Computed values

Ca2Po5Te (P4/mmm) / r2SCAN / transparency bandwidth above the lowest plasmon energy 0.13 eV / hyperbolic window width ΔE 0.00 eV / C*_ab 29 / CIELAB L* 93 / colour coordinate a* -3 / CIE b* 29
LiBa2AgTe4 (P-4m2) / r2SCAN / transparency bandwidth above the lowest plasmon energy 0.42 eV / hyperbolic window width ΔE 1.53 eV / C*_ab 15 / CIELAB L* 44 / colour coordinate a* 7 / CIE b* -14
Hg2InNbF6 (P-31m) / r2SCAN+rVV10 / transparency bandwidth above the lowest plasmon energy 1.85 eV / hyperbolic window width ΔE 3.76 eV / C*_ab 7 / CIELAB L* 76 / colour coordinate a* 4 / CIE b* -6
ReO2F (Cmmm) / r2SCAN+rVV10 / transparency bandwidth above the lowest plasmon energy 0.79 eV / hyperbolic window width ΔE 2.05 eV / C*_ab 35 / CIELAB L* 59 / colour coordinate a* 8 / CIE b* 34
PbW2O2Cl6 (Immm) / r2SCAN+rVV10 / transparency bandwidth above the lowest plasmon energy 1.50 eV / hyperbolic window width ΔE 1.61 eV / C*_ab 15 / CIELAB L* 48 / colour coordinate a* 14 / CIE b* 5
ZnSbBr4 (P-42c) / r2SCAN+rVV10 / transparency bandwidth above the lowest plasmon energy 1.47 eV / hyperbolic window width ΔE 1.67 eV / C*_ab 16 / CIELAB L* 47 / colour coordinate a* 15 / CIE b* -1
YRhGa (Pnma) / r2SCAN / transparency bandwidth above the lowest plasmon energy 9.76 eV / hyperbolic window width ΔE 0.00 eV / CIELAB L* 78 / lowest of the three principal plasma energies 1.97 eV
Au4Zn3Al5 (P-43m) / r2SCAN / transparency bandwidth above the lowest plasmon energy 0.00 eV / hyperbolic window width ΔE 0.00 eV / C*_ab 40 / CIELAB L* 92 / colour coordinate a* -7 / CIE b* 39
K2Ag3BH4 (P3) / r2SCAN+rVV10 / transparency bandwidth above the lowest plasmon energy 0.20 eV / hyperbolic window width ΔE 2.30 eV / C*_ab 8 / CIELAB L* 85 / colour coordinate a* -3 / CIE b* 8
Cd2AuNbF6 (P-31m) / r2SCAN / transparency bandwidth above the lowest plasmon energy 0.53 eV / hyperbolic window width ΔE 2.82 eV / C*_ab 14 / CIELAB L* 83 / colour coordinate a* -1 / CIE b* 14
Li5ZnAlSn (R3m) / r2SCAN / transparency bandwidth above the lowest plasmon energy 0.00 eV / hyperbolic window width ΔE 0.00 eV / C*_ab 16 / CIELAB L* 60 / colour coordinate a* 3 / CIE b* -15
Mg2Au2InGa (P-4m2) / r2SCAN / transparency bandwidth above the lowest plasmon energy 0.00 eV / hyperbolic window width ΔE 0.00 eV / C*_ab 32 / CIELAB L* 93 / colour coordinate a* -10 / CIE b* 31
KCu2S2 (P-3m1) / r2SCAN+rVV10 / transparency bandwidth above the lowest plasmon energy 0.22 eV / hyperbolic window width ΔE 0.59 eV / C*_ab 5 / CIELAB L* 37 / colour coordinate a* 3 / CIE b* -4
Li4AgI (R-3m) / r2SCAN+rVV10 / transparency bandwidth above the lowest plasmon energy 0.00 eV / hyperbolic window width ΔE 0.84 eV / C*_ab 26 / CIELAB L* 84 / colour coordinate a* -1 / CIE b* 26
Ba3N (P63/mcm) / r2SCAN+D3 / transparency bandwidth above the lowest plasmon energy 0.00 eV / hyperbolic window width ΔE 0.00 eV / C*_ab 21 / CIELAB L* 49 / colour coordinate a* 4 / CIE b* -21
CaSiH (Cmcm) / r2SCAN+rVV10 / transparency bandwidth above the lowest plasmon energy 0.68 eV / hyperbolic window width ΔE 0.36 eV / C*_ab 17 / CIELAB L* 52 / colour coordinate a* -3 / CIE b* -17
ZrPt (Pm-3m) / r2SCAN / transparency bandwidth above the lowest plasmon energy 0.00 eV / hyperbolic window width ΔE 0.00 eV / C*_ab 45 / CIELAB L* 83 / colour coordinate a* -5 / CIE b* 45
CaLuSe2 (I41/amd) / r2SCAN / transparency bandwidth above the lowest plasmon energy 0.10 eV / hyperbolic window width ΔE 0.00 eV / C*_ab 19 / CIELAB L* 37 / colour coordinate a* 19 / CIE b* 2
Ba2PdTe4 (Immm) / r2SCAN+rVV10 / transparency bandwidth above the lowest plasmon energy 0.16 eV / hyperbolic window width ΔE 1.20 eV / C*_ab 3 / CIELAB L* 64 / colour coordinate a* 3 / CIE b* -1
Sr2Ti2O5 (P4/mmm) / r2SCAN / transparency bandwidth above the lowest plasmon energy 1.74 eV / hyperbolic window width ΔE 1.06 eV / C*_ab 25 / CIELAB L* 50 / colour coordinate a* 15 / CIE b* 21
Na5Bi4 (I4/mmm) / r2SCAN+rVV10 / transparency bandwidth above the lowest plasmon energy 0.00 eV / hyperbolic window width ΔE 0.24 eV / C*_ab 2 / CIELAB L* 89 / colour coordinate a* -1 / CIE b* 1
BaZrSe2 (P4/mmm) / r2SCAN / transparency bandwidth above the lowest plasmon energy 0.00 eV / hyperbolic window width ΔE 0.31 eV / C*_ab 22 / CIELAB L* 50 / colour coordinate a* 22 / CIE b* 2
LiBi (P4/mmm) / r2SCAN+rVV10 / transparency bandwidth above the lowest plasmon energy 0.00 eV / hyperbolic window width ΔE 1.14 eV / C*_ab 10 / CIELAB L* 87 / colour coordinate a* 9 / CIE b* 2
AgNb3S6 (P-62m) / r2SCAN / transparency bandwidth above the lowest plasmon energy 0.57 eV / hyperbolic window width ΔE 0.25 eV / C*_ab 9 / CIELAB L* 60 / colour coordinate a* 2 / CIE b* -9